[PBEsol] ZrO2 [P42/nmc], +1% uniaxial strain along [001]: lattice constant a = 3.581 Å, lattice constant c = 5.230 Å, density = 6.101 g/cm³, mean distance to the nearest neighbour = 2.070 Å, shortest distance from Zr to its first shell of neighbours = 2.070 Å, longest distance from Zr to its first shell of neighbours = 2.070 Å; vs experimental value: unstrained ZrO2 (tetragonal, P42/nmc): a = 5.11 Å (face-centred fluorite-type cell), density = 6.1 g/cm³ (theoretical density)